DFT results

When substitutional Mg on Ni sites at the (110) twin boundary of MnP-type NiSi (A = 0.68 nm² per solute) is calculated with RPBE (remark: not checked against measurements), the solute segregation energy to the energetically preferred site from a substitutional site in bulk NiSi (negative if bound) is -0.77 eV.